C (space group Fd-3m), recoiling C atom, bonded to 4 C, 184-atom cell at 0 K, kicked along [-1 0.19 0], 47° from pointing at a bonded neighbour, on a line that passes 0.7 Å from the C atom 3.5 Å ahead, one trajectory after a recoil of 35.7 eV | RPBE on r2SCAN geometries (remark: not checked against measurements) | maximum potential energy along the trajectory relative to the perfect crystal: 27.87 eV
SiC (space group F-43m, cubic), primary knock-on carbon atom, single 39.1 eV recoil along [0.32 -0.48 1] in a 184-atom cell at 0 K, 4-fold Si coordination, launched 26° from the vector to a bonded neighbour, initial line of flight passing 0.8 Å from the Si atom 1.7 Å ahead | RPBE on r2SCAN geometries (remark: not checked against measurements) | maximum potential energy along the trajectory relative to the perfect crystal: 27.40 eV
HfO2, primary knock-on oxygen atom, monoclinic baddeleyite, a < b < c, β = 99°, PKA coordinated by 4 Hf, 192-atom supercell at 0 K, recoil direction about 3° from [010] and 48° from the direction to a bonded neighbor, impact parameter 0.4 Å to the O atom 2.7 Å ahead, single trajectory at a PKA energy of 24.8 eV | r²SCAN (remark: not checked against measurements; may be off, as a trajectory didn't conserve energy well) | maximum potential energy along the trajectory relative to the perfect crystal: 18.29 eV
Si (space group Fd-3m), recoiling Si atom, bonded to 4 Si, 144-atom cell at 0 K, kicked about 3° off [221], 19° from pointing at a bonded neighbour, on a line that passes 0.8 Å from the Si atom 2.2 Å ahead, one trajectory after a recoil of 15.7 eV | r2SCAN molecular dynamics | E_pot(t = 3.27 fs) − E_pot(perfect crystal): 0.98 eV | E_pot(t = 5.54 fs) − E_pot(perfect crystal): 3.08 eV | E_pot(t = 8.06 fs) − E_pot(perfect crystal): 6.28 eV | E_pot(t = 11.22 fs) − E_pot(perfect crystal): 7.96 eV | E_pot(t = 16.68 fs) − E_pot(perfect crystal): 4.55 eV | E_pot(t = 24.25 fs) − E_pot(perfect crystal): 5.06 eV
MgO (space group Fm-3m, cubic), primary knock-on magnesium atom, PKA bonded to 6 O, 184-atom supercell, T = 0 K, recoil about 3° off [100] and 3° from the direction to a bonded neighbor, impact parameter 0.1 Å with the O atom 2.1 Å ahead, single trajectory at a PKA energy of 117 eV | r²SCAN (remark: not checked against measurements) | maximum potential energy along the trajectory relative to the perfect crystal: 69.73 eV
GaN (space group P6_3mc, hexagonal), primary knock-on gallium atom, WZ, PKA coordinated by 4 N, 192 atoms, 0 K, recoil ≈3° off a bond axis and away from that neighbor, 67° to a PKA→bonded neighbor vector, 72° to c, impact parameter b = 1.3 Å for Ga 4.3 Å downrange, single run, E_PKA = 24.8 eV | r2SCAN molecular dynamics | E_pot(t = 57.14 fs) − E_pot(perfect crystal): 16.29 eV | E_pot(t = 88.72 fs) − E_pot(perfect crystal): 19.56 eV | E_pot(t = 130.83 fs) − E_pot(perfect crystal): 19.28 eV | E_pot(t = 193.98 fs) − E_pot(perfect crystal): 17.84 eV | E_pot(t = 292.22 fs) − E_pot(perfect crystal): 16.13 eV | E_pot(t = 436.08 fs) − E_pot(perfect crystal): 15.84 eV
SiO2, primary knock-on oxygen atom, α-quartz prototype, PKA CN = 2 (Si), N = 180 atoms, T = 0 K, v_0 along [1 -0.75 -0.25 0.2], 66° to a PKA→neighbor bond, impact parameter b = 1.4 Å for O 3.0 Å downrange, E_PKA = 17.2 eV, single run | r2SCAN molecular dynamics (remark: may be off, as a trajectory didn't conserve energy well) | E_pot(t = 29 fs) − E_pot(perfect crystal): 12.51 eV | E_pot(t = 41.4 fs) − E_pot(perfect crystal): 13.85 eV | E_pot(t = 64.2 fs) − E_pot(perfect crystal): 11.46 eV | E_pot(t = 94.18 fs) − E_pot(perfect crystal): 12.41 eV | E_pot(t = 138.39 fs) − E_pot(perfect crystal): 12.02 eV | E_pot(t = 207.98 fs) − E_pot(perfect crystal): 11.69 eV
Si3N4, primary knock-on nitrogen atom, β-Si3N4 type, primary knock-on atom on a 3-fold axis with 3 bonds to Si, simulation cell of 182 atoms at 0 K, initial velocity along [-0.17 -0.01 0.19 -1], at 70° to the vector to a bonded neighbour, aimed 1.2 Å off the N atom 3.8 Å ahead, one run at a recoil energy of 15.7 eV | r2SCAN molecular dynamics | E_pot(t = 26.3 fs) − E_pot(perfect crystal): 12.33 eV | E_pot(t = 38.69 fs) − E_pot(perfect crystal): 13.40 eV | E_pot(t = 59.15 fs) − E_pot(perfect crystal): 12.05 eV | E_pot(t = 87.85 fs) − E_pot(perfect crystal): 12.12 eV | E_pot(t = 129.96 fs) − E_pot(perfect crystal): 11.49 eV | E_pot(t = 196.62 fs) − E_pot(perfect crystal): 11.21 eV
Si2N2O, primary knock-on oxygen atom, sinoite phase, lattice parameters c < b < a, knock-on atom bound to 2 Si, supercell of 200 atoms at 0 K, launched with 13.1 eV roughly 3° from [0-10] and 100° from head-on toward a bonded neighbour, single run | HSE06 on r2SCAN geometries (remark: not checked against measurements) | maximum potential energy along the trajectory relative to the perfect crystal: 12.19 eV
SiGe (space group F-43m, cubic), primary knock-on germanium atom, PKA bonded to 4 Si, 144-atom supercell, T = 0 K, recoil about 3° off [111] and 68° from the direction to a bonded neighbor, impact parameter 2.1 Å with the Si atom 4.1 Å ahead, single trajectory at a PKA energy of 13.1 eV | r2SCAN molecular dynamics | E_pot(t = 60.86 fs) − E_pot(perfect crystal): 8.33 eV | E_pot(t = 89.85 fs) − E_pot(perfect crystal): 9.57 eV | E_pot(t = 134.48 fs) − E_pot(perfect crystal): 10.16 eV | E_pot(t = 199.07 fs) − E_pot(perfect crystal): 8.82 eV | E_pot(t = 298.43 fs) − E_pot(perfect crystal): 9.84 eV | E_pot(t = 442.51 fs) − E_pot(perfect crystal): 9.21 eV
AlN (space group P6_3mc, hexagonal), primary knock-on aluminum atom, wurtzite, PKA bonded to 4 N, 192-atom supercell at 0 K, recoil direction [0.91 -0.22 -0.69 -1], 48° from the direction to a bonded neighbor, impact parameter 0.9 Å with the N atom 4.3 Å ahead, single trajectory at a PKA energy of 42.8 eV | HSE06 on r2SCAN geometries (remark: not checked against measurements) | maximum potential energy along the trajectory relative to the perfect crystal: 32.38 eV
Ge (space group Fd-3m), recoiling Ge atom, bonded to 4 Ge, 144-atom cell at 0 K, kicked along [-0.04 -0.73 1], 35° from pointing at a bonded neighbour, on a line that passes 0.6 Å from the Ge atom 4.0 Å ahead, one trajectory after a recoil of 51.4 eV | HSE06 on r2SCAN geometries (remark: not checked against measurements) | maximum potential energy along the trajectory relative to the perfect crystal: 37.21 eV